We ran r2SCAN meta-GGA on interstitial C at the (112)[1-10] symmetric tilt grain boundary in θ-CuAl2 (most stable site, one solute atom per 0.83 nm²) and found that its minimum C-Al distance from the solute is 1.95 Å, its Bader charge on the C solute atom is -3.18 e and its C solute Voronoi volume is 10.3 Å^3.

When the initial uptake of tricarbonyl(trimethylenemethane)ruthenium after the inhibitor pentanenitrile (100 Pa; a full layer wherever it stays) on bare Ru(0001) versus methylated amorphous SiO2 (a model of SiOCH), with 2.8 Si-CH3 and 1.4 OH per nm² (at 10 Pa precursor) is calculated with transition-state theory on optB88-vdW//r2SCAN+rVV10 (no better than guessing on published processes) (remark: r2SCAN+rVV10 missed its lab check on sticking probabilities; first steps on ideal surfaces, not a film's selectivity; one patch of a glass that a learned potential made; the limits are for a further step that takes 1 s or no time; the slab may have a lower form; this approach missed its lab check on selectivity; uptake on Ru(0001) is rough; uptake on SiOCH may be too low), the lower limit of the common logarithm of the Ru(0001)-to-SiOCH uptake-rate ratio at 350 °C is 7.0 and the upper bound of log_10(r_Ru(0001)/r_SiOCH), r = uptake rate, at 350 °C is 10.5.

We ran HISS on one N atom replacing one O atom in amorphous In-Ga oxide (In:Ga atomic ratio 1:1) (oxygen site, original nearest neighbors: Ga 1.83 Å, In 2.09 Å, In 2.10 Å) (remark: a learned potential made the glass; not checked against measurements, and a related check on crystals missed; one site in one model; includes a lasting rearrangement of the glass) and found that its transition level (+1/-1) below Ec is 1.69 eV and its transition level (+1/-1) above Ev is 1.81 eV.

When the aqueous cleavage of the Si-O bond of Si(OH)2-O in the ring Si(OH)2O(Si(OH)2O)2 (a cluster model of strained SiO2) by water (helped by H3PO4) (associative pathway, 3 additional explicit waters, etchant concentration 1 mol/L) is calculated with PBE0-D3(BJ)/SMD//B3LYP-D4 (remark: this method missed its lab check), the relative Gibbs energy of the pre-reactive complex (25 °C, separated reactants as zero) is 0.9 kJ mol⁻¹, the ΔG of TS1 for Si-O bond formation at 25 °C with respect to the separate reactants is 34.7 kJ mol⁻¹, the G(adduct intermediate) − G(separated reactants) at 25 °C is 32.9 kJ mol⁻¹, the Gibbs energy change from the separated reactants to transition state 2 (Si–O bond scission accompanied by 3 hydrogen transfers) at 25 °C is 64.3 kJ mol⁻¹ and the Gibbs free energy of the product complex relative to the separated reactants at 25 °C is 15.5 kJ mol⁻¹.

We ran optB86b-vdW on r2SCAN geometries on a Ru dopant on a vanadium site in hexagonal vanadium nitride (VN) (space group P-6m2) (chemical potentials bounded by the elemental phases or spontaneous vacancy formation, competing compounds not considered) (remark: not checked against measurements) and found that its heat of solution of bulk ruthenium at the V-rich limit is 3.49 eV and its heat of solution of bulk ruthenium at the N-rich limit is 0.75 eV.

When a single Fe adatom on suspended graphene containing a H-passivated divacancy, one H on each of its 4 edge atoms is calculated with r2SCAN+rVV10 (remark: not checked against measurements), the through-plane migration barrier across the sheet from the landing site is 0.67 eV and the ΔE‡ for passage through the sheet from the most stable site is 0.73 eV.

When an O atom (bonded to 1 In and 1 Ga; to 1 In and 2 Ga without the defect; 2.62 Å from the defect) at an O vacancy (charge +2; the missing O was bonded to 2 In and 1 Ga; nearest metals In at 2.6 Å, In at 2.6 Å, Zn at 2.8 Å, In at 2.9 Å and Ga at 3.1 Å) in InGaZnO4 (amorphous, quench rate = 270 K/ps) is calculated with HSE06 on r2SCAN geometries (remark: such values missed their lab check; a learned potential made the glass), the ¹⁷O quadrupole coupling constant (C_Q) is 4.92 MHz.

When the etch step (*Si)3SiH + H2O(g) → (*Si)2SiH(OH) + *SiH (H2O breaking the Si-Si back bond) on Si(111) whose top-layer Si atoms each carry one H (periodic surface cell, 1.15 nm² in area) is calculated with r2SCAN+rVV10, the zero-point vibrational energy correction to the barrier from the adsorbed state is -0.08 eV, the ΔZPE‡ (separated reactants → TS) is -0.05 eV, the zero-point energy contribution to the adsorption energy prior to reaction is 0.03 eV and the zero-point vibrational energy correction to the reaction energy, separated reactants to product is 0.02 eV.

When the gas-phase dissociation GeHMeCl⁺ → GeHCl⁺ + CH3 is calculated with ωB97M-V//ωB97X-D3(BJ) (remark: not checked against measurements), the E_diss at 0 K is 3.71 eV.

We ran PBE0-D3(BJ)//ωB97X-D3(BJ) on the gas-phase ion-pair formation e⁻ + SOF4 → SOF3⁺ + F⁻ + e⁻ (remark: not checked against measurements) and found that its thermodynamic threshold (T = 0 K) is 9.09 eV.

When an isolated pair of neutral O and Ne atoms (lowest electronic state found, positive if the Ne end is positive) is calculated with scalar-relativistic r2SCAN, the dipole moment at a separation of 0.3 Å is -1.33 D, the dipole moment at a separation of 0.35 Å is -1.10 D, the dipole moment at a separation of 0.4 Å is -1.41 D, the dipole moment at a separation of 0.45 Å is -1.40 D, the dipole moment at a separation of 0.5 Å is -0.05 D and the dipole moment at a separation of 0.6 Å is 5.50 D.

When a near-interface O vacancy in a-Al2O3/β-Ga2O3(-201) (1.1 Å into the β-Ga2O3 from interface 1, total charge +1, reaction: H in the O vacancy → the vacancy + H on a nearby anion) is calculated with r2SCAN + transition-state theory with a kT/h prefactor (remark: one path at one site in one model; the products have a lower arrangement; not checked against measurements), the log10 k_−1 (k_−1 in s⁻¹, reverse step, ZPE-corrected) at 125 °C is 10.9 and the log10 k_−1 (k_−1 in s⁻¹, reverse step, ZPE-corrected) at 400 °C is 12.0.